DFT results

Task: estimate the DFT-r2SCAN result for the (11-20) surface of TiCoSi4 (space group R-3m) (9.0 Å film).
Answer: electronic density of states near the Fermi level (within about 0.2 eV) 0.485 states/eV per atom

Q: What does DFT-r2SCAN give for the (10-10) surface of Mg3RuRh2Sn3 (space group P-62m) (6.5 Å film)?
A: The electronic density of states near the Fermi level (within about 0.2 eV) is 0.556 states/eV per atom.

Task: estimate the r²SCAN+SOC result for the (110) surface of WRu2Zn (space group Fm-3m) (4.3 Å film).
Answer: electronic density of states near the Fermi level (within about 0.2 eV) 0.825 states/eV per atom

Q: What does DFT-r2SCAN give for the (10-10) surface of ScPd4Ga2Al (space group R-3m) (5.1 Å film)?
A: The electronic density of states near the Fermi level (within about 0.2 eV) is 0.350 states/eV per atom.

Q: What does DFT-PBEsol give for Co2PtNi2 (space group R-3m, No. 166)?
A: The electronic density of states near the Fermi level (within about 0.2 eV) is 1.218 states/eV per atom, the spin polarisation in the vicinity of the Fermi level is -72.95 %, the isotropic shear modulus μ (Hill approximation) is 116.4 GPa, the Hill-averaged Young's modulus is 300.3 GPa, the C11 is 436.8 GPa and the C12 is 165.9 GPa.

Task: estimate the DFT-r2SCAN result for an AgAl(001) slab (space group Pmmn, No. 59) (9.4 Å thick) (remark: doubtful).
Answer: electronic density of states near the Fermi level (within about 0.2 eV) 0.419 states/eV per atom

Q: What does optB88-vdW give for a HfTiN2(11-20) slab (space group P6_3/mmc, No. 194) (6.1 Å thick)?
A: The electronic density of states near the Fermi level (within about 0.2 eV) is 0.378 states/eV per atom.

Task: estimate the r²SCAN+D4+SOC result for LaAu2In (space group P6_3/mmc, No. 194).
Answer: electronic density of states near the Fermi level (within about 0.2 eV) 0.553 states/eV per atom